Ba2ZrSnN4 (space group I-4, no. 82); M06-HF; calculated E_gap 8.35 eV
TaPd (space group P4/nmm, no. 129); HSE12s; calculated E_gap 0.00 eV
PdNi3Si4 (space group Amm2, no. 38), +1% biaxial strain parallel to (100); DFT (PBEsol); calculated E_gap 0.00 eV
LaAgSe2 (space group P2/m); hybrid DFT (HSE06); calculated E_gap 2.63 eV